Calculations on Ba₂BiSb₃S₈ (space group No. 8) with MS-PBEl yield a directional harmonic mean hole mass ⟨1/mh*⟩⁻¹ of 0.993 mₑ.

With r2SCAN meta-GGA, we obtain for In₄Ga₂P₃As₃ (space group No. 156) a directional harmonic mean hole mass ⟨1/mh*⟩⁻¹ of 0.110 mₑ, a GH of 35.57 GPa, a Young's modulus (Voigt–Reuss–Hill average) of 90.59 GPa, a second-order elastic constant C11 of 118.7 GPa and a second-order elastic constant C12 of 41.67 GPa.

With OFR2, we obtain for Pb2Sn2S3Te (space group Cm) (remark: doubtful: the gap is so narrow that the bands may be inverted) a directional harmonic mean hole mass ⟨1/mh*⟩⁻¹ of 0.118 mₑ.

With r2SCAN meta-GGA, we obtain for ordered Pb₃Zn₂Se₂Te₀.₅S₂.₅ (space group No. 6) a directional harmonic mean hole mass ⟨1/mh*⟩⁻¹ of 0.604 mₑ.

With GGA-PBEsol, we obtain for Ag2ZnGa2S5 (space group Cm) a directional harmonic mean hole mass ⟨1/mh*⟩⁻¹ of 0.732 mₑ.

Calculations on gahnite (ZnAl₂O₄) (+3.6% biaxial strain in the (111) plane) with GGA-PBEsol yield a directional harmonic mean hole mass ⟨1/mh*⟩⁻¹ of 0.820 mₑ, a strain energy Es of 30.59 meV atom⁻¹ and a mean in-plane stress σ∥ (positive = tensile) of 13.78 GPa.

With TASK, we obtain for YLuAl₂O₆ (space group No. 164) (+1% uniaxial strain along [1-100]) a directional harmonic mean hole mass ⟨1/mh*⟩⁻¹ of 1.283 mₑ.

With LAK, we obtain for Na₃SeO₄F (space group No. 140) (remark: doubtful) a directional harmonic mean hole mass ⟨1/mh*⟩⁻¹ of 2.349 mₑ.

With GGA-PBEsol, we obtain for Ba₂SrCaP₂O (space group No. 67) a directional harmonic mean hole mass ⟨1/mh*⟩⁻¹ of 0.245 mₑ and a total energy with respect to the Immm-ordered phase of -7.677 meV atom⁻¹.

Calculations on Al₂S₃ (space group No. 8) (on the lattice of Ga2S3) with GLLB-SC (remark: doubtful) yield a directional harmonic mean hole mass ⟨1/mh*⟩⁻¹ of 1.288 mₑ.

With r2SCAN meta-GGA, we obtain for BeGePSb (space group No. 9) a directional harmonic mean hole mass ⟨1/mh*⟩⁻¹ of 0.172 mₑ, a GH of 54.06 GPa, a Young's modulus (Voigt–Reuss–Hill average) of 129.7 GPa, an isotropic Poisson ratio (VRH) of 0.200 and an isotropic aggregate VP of 5.585 km/s.

Calculations on ordered In₀.₅Ga₀.₅Se (space group No. 84) with GGA-PBEsol yield a directional harmonic mean hole mass ⟨1/mh*⟩⁻¹ of 0.716 mₑ, a second-order elastic constant C11 of 21.32 GPa, a second-order elastic constant C12 of 5.43 GPa, a second-order elastic constant C13 of 6.31 GPa and a second-order elastic constant C33 of 37.54 GPa.

Calculations on TlPbI₃ (space group No. 63) with r2SCAN meta-GGA (remark: doubtful) yield a directional harmonic mean hole mass ⟨1/mh*⟩⁻¹ of 0.758 mₑ.

With PBEsol+D3(BJ), we obtain for C₁₄H₈S₂ (space group No. 14) (on the lattice of C14H8Se2) (remark: doubtful) a directional harmonic mean hole mass ⟨1/mh*⟩⁻¹ of 4.822 mₑ.

Calculations on ordered Mg₀.₄Hg₀.₆Te (space group No. 119) with TASK yield a directional harmonic mean hole mass ⟨1/mh*⟩⁻¹ of 0.247 mₑ and a median optical transition energy of 4.080 eV.

With GGA-PBEsol, we obtain for Pb₆STe₅ (space group No. 12) (+2% biaxial strain in the (010) plane, other dimensions held) (remark: doubtful) a directional harmonic mean hole mass ⟨1/mh*⟩⁻¹ of 0.150 mₑ.